DFT results

| Crystal | Space group | Case | Theory | Distance from N to its farthest first-shell neighbor [Å] | Relative volume change [%] |
|---|---|---|---|---|---|
| RuNO2F6 | Cmmm | at 3 GPa | r2SCAN+D3(BJ) | 1.113 | -9.994 |
| Al3GaN3P | Amm2 | at 5 gigapascals | r2SCAN | 2.003 | -2.942 |